Calculated properties

crystal	space group	system	theory	remark	result
PtNiSi2	Pmc21	-1% biaxial strain in the (010) plane	DFT (LDA)	-	DOS within ~0.2 eV of EF 0.249 states/eV per atom; energy relative to the unstrained structure 2.689 meV/atom; average in-plane stress (σxx + σyy)/2 (tensile > 0) -3.160 GPa
Ga5N2P2As	R3m	-	DFT-PBE	-	DOS within ~0.2 eV of EF 0.064 states/eV per atom
B32 LiIn	-	-	DFT-PBEsol	doubtful	DOS within ~0.2 eV of EF 0.198 states/eV per atom
ReMoS2Te2	P3m1	-	r2SCAN+rVV10	-	DOS within ~0.2 eV of EF 0.450 states/eV per atom
PtSi	Pm-3m	on the lattice of CoSi	DFT-PBEsol	-	DOS within ~0.2 eV of EF 0.221 states/eV per atom; mean magnitude of the group velocity on the Fermi surface 11.81 10⁵ m/s
MgVO3	Pm-3m	-	DFT-PBE	-	DOS within ~0.2 eV of EF 0.323 states/eV per atom
ZrVAs2Cl2	-	sheet	WC	-	DOS within ~0.2 eV of EF 0.665 states/eV per atom
Ge9C	Cm	+3% biaxial strain in the (010) plane	GFN1-xTB (tight binding)	-	DOS within ~0.2 eV of EF 0.040 states/eV per atom; energy relative to the unstrained structure 16.83 meV/atom; average in-plane stress (σxx + σyy)/2 (tensile > 0) 4.017 GPa
Ge3C	P3m1	+3.38% shear strain between [11-20] and [1-100]	GFN1-xTB (tight binding)	-	DOS within ~0.2 eV of EF 0.114 states/eV per atom; energy relative to the unstrained structure 2.020 meV/atom; τ 0.987 GPa
TaCu	Pm-3m	-	DFT-PBEsol	doubtful	DOS within ~0.2 eV of EF 0.471 states/eV per atom
ZrVC2	C2/m	-	DFT-r2SCAN	-	DOS within ~0.2 eV of EF 0.433 states/eV per atom
CuAlO2	P4/mmm	-	PBE+D3(BJ)	-	DOS within ~0.2 eV of EF 0.263 states/eV per atom; mean magnitude of the group velocity on the Fermi surface 1.795 10⁵ m/s
NbAs	P63/mmc	-	DFT-r2SCAN	-	DOS within ~0.2 eV of EF 0.530 states/eV per atom; mean magnitude of the group velocity on the Fermi surface 2.643 10⁵ m/s
PtAgCuAl	Pmmm	+2% biaxial strain in the (001) plane	SCAN	-	DOS within ~0.2 eV of EF 0.355 states/eV per atom; mean magnitude of the group velocity on the Fermi surface 7.247 10⁵ m/s
SnSSe	P-6m2	-	PBE+D3(BJ)	-	DOS within ~0.2 eV of EF 0.413 states/eV per atom
ordered Ba0.5Ca0.5NbO3	P4/mmm	+0.75% biaxial strain in the (110) plane	DFT-PBEsol	-	DOS within ~0.2 eV of EF 0.251 states/eV per atom; energy relative to the unstrained structure 1.170 meV/atom; average in-plane stress (σxx + σyy)/2 (tensile > 0) 2.145 GPa
MoTaSe4	P-6m2	at 1.5 GPa	rev-vdW-DF2	-	DOS within ~0.2 eV of EF 0.445 states/eV per atom
Sr2CrCoO6	P4/mmm	-	WC	-	DOS within ~0.2 eV of EF 0.655 states/eV per atom; spin polarization P close to the Fermi level 31.35 %; maximum spin magnetic moment on a single atom 1.789 μ_B
MgSnGe2Sb4	Cm	-	DFT (LDA)	-	DOS within ~0.2 eV of EF 0.432 states/eV per atom
AuInSn3	Cc	+1% biaxial strain in the (100) plane, other dimensions held	DFT-r2SCAN	-	DOS within ~0.2 eV of EF 0.409 states/eV per atom
In2SbAsSeTe5	Pm	-	PBE+D3(BJ)	doubtful	DOS within ~0.2 eV of EF 0.237 states/eV per atom
NbWO5	I4mm	-	DFT-r2SCAN	-	DOS within ~0.2 eV of EF 0.279 states/eV per atom
L12 Pt3Ga	-	-	DFT-PBEsol	-	DOS within ~0.2 eV of EF 0.668 states/eV per atom; mean magnitude of the group velocity on the Fermi surface 3.414 10⁵ m/s
Ta2NbN3	P-62m	+4.5% shear strain between [1-100] and [11-20]	DFT-PBEsol	-	DOS within ~0.2 eV of EF 0.131 states/eV per atom; energy relative to the unstrained structure 11.23 meV/atom; τ 7.150 GPa
PbSnPAs	R3m	-	DFT-PBE	-	DOS within ~0.2 eV of EF 0.450 states/eV per atom; mean magnitude of the group velocity on the Fermi surface 6.880 10⁵ m/s
ordered Na0.5Li0.5Ba3N	P-6m2	-	DFT-r2SCAN	-	DOS within ~0.2 eV of EF 0.686 states/eV per atom
TaP	P-6m2	+2.4% biaxial strain in the (0001) plane, other dimensions held	DFT (LDA)	-	DOS within ~0.2 eV of EF 0.176 states/eV per atom; mean magnitude of the group velocity on the Fermi surface 3.832 10⁵ m/s; energy relative to the unstrained structure 23.56 meV/atom; average in-plane stress (σxx + σyy)/2 (tensile > 0) 9.825 GPa
A15 Mo3Ga	Pm-3n	+1.5% uniaxial strain along [001]	DFT-PBE	-	DOS within ~0.2 eV of EF 0.466 states/eV per atom; energy relative to the unstrained structure 3.620 meV/atom; stress along the uniaxial loading direction (positive for tension) 5.204 GPa
ordered PtGe0.5Si0.5	Pmc21	on the lattice of Ni2GeSi	DFT-PBEsol	-	DOS within ~0.2 eV of EF 0.188 states/eV per atom
V2Se5	I4/mmm	at 4 GPa	DFT-PBEsol	-	DOS within ~0.2 eV of EF 0.693 states/eV per atom
CrNi3Tl2Se4	P-4m2	-	DFT-PBE	-	DOS within ~0.2 eV of EF 0.926 states/eV per atom; spin polarization P close to the Fermi level 40.32 %; maximum spin magnetic moment on a single atom 2.798 μ_B
HfSnSe4	P2/m	-	PBE+D3(BJ)	-	DOS within ~0.2 eV of EF 0.225 states/eV per atom